Simulation summary

With r2SCAN+D3(BJ), we obtain for Bi-site Sn (6-fold site) in BiSbTe3 (space group Pmn21) (1 out of 8) a lattice constant a of 4.280 angstrom, a b lattice parameter of 13.18 angstrom, a unit-cell edge length c of 12.10 angstrom, an average distance from the dopant site to its 6 nearest neighbors of 3.154 angstrom and an atomic volume change ΔΩ/Ω0 of -0.499 %.
Calculations on a neutral vacancy on the Sr sublattice in Sr3Ca3As4P2 (space group P-62m) (vs. pure elements, 36 atoms/cell) with HSE06 (remark: doubtful: it includes the strain energy of another functional's geometry) yield a ΔEf of 4.67 eV.